DFT results

| Compound | Symmetry | System | Theory | Result | measured |
|---|---|---|---|---|---|
| W2MoSi6 | C222 | +1% biaxial strain in the (100) plane | DFT-PBEsol | lattice constant a 4.553 Å; lattice constant b 8.013 Å; lattice constant c 6.659 Å; density 8.641 g/cm³; mean distance to the nearest neighbour 2.574 Å; shortest distance from Mo to its first shell of neighbours 2.582 Å | - |
| LiInHf2O6 | Pmm2 | at 6 GPa | DFT-PBEsol | lattice constant a 3.508 Å; lattice constant b 7.910 Å; lattice constant c 4.740 Å; density 7.256 g/cm³; mean distance to the nearest neighbour 1.987 Å; shortest distance from O to its first shell of neighbours 1.921 Å | - |
| Ba2ZrSnO6 | P4/mmm | +1% uniaxial strain along [110] | DFT-PBEsol | lattice constant a 5.876 Å; lattice constant c 4.161 Å; density 6.710 g/cm³; mean distance to the nearest neighbour 2.243 Å; shortest distance from Zr to its first shell of neighbours 2.074 Å; longest distance from Zr to its first shell of neighbours 2.096 Å | - |
| defect chalcopyrite mercury selenogallate | - | +0.75% uniaxial strain along [001] | DFT-PBEsol | lattice constant a 5.711 Å; lattice constant c 10.89 Å; density 6.131 g/cm³; mean distance to the nearest neighbour 2.458 Å; shortest distance from Ga to its first shell of neighbours 2.425 Å; longest distance from Ga to its first shell of neighbours 2.432 Å | unstrained HgGa2Se4 (I-4): a = 5.7 Å; unstrained HgGa2Se4 (tetragonal, I-4): density = 6.185 g/cm³ (X-ray density) |